transition-state theory on optB88-vdW//r2SCAN+rVV10 run on pristine (100) surface of TiN, bis(ethylcyclopentadienyl)ruthenium adsorbed on a full inhibitor layer of butylsilane (bound by SiH3(nBu) → SiC4H11* + ½ H2; 5.6 per nm²), 1.78 nm² surface unit cell (remark: not checked against measurements; with estimated vibrations) finished: lg(k_des/s⁻¹), molecular desorption, T = 150 °C = 12.0